First-principles data

Compound & Symmetry & Case & Method & Formation energy per atom [eV atom⁻¹] \\
\hline
cubic BaPt$_{4}$Ge$_{12}$ & No. 204 & spin-restricted & DFT (r2SCAN) & -0.37 \\
trigonal Ba$_{5}$V$_{5}$O$_{14}$ & No. 164 & - & r2SCAN+U & -2.90 \\
trigonal TlZn$_{2}$RhSe$_{4}$ & No. 156 & - & hybrid DFT (HSE06) & -0.70 \\
hexagonal BaAs & No. 189 & - & DFT (r2SCAN) & -1.30 \\